DFT results

[r²SCAN+rVV10] RhCuRb2Br6 (I4): static dielectric constant = 11.6
[DFT-r2SCAN] RbSeO2F (Cc): net magnetic moment = 0.00 μB per atom